Simulation summary

PtNi3Al4 (I4/mmm); HSE06; mean density of states in a window of roughly ±0.4 eV centred on E_F 0.298 states/eV per atom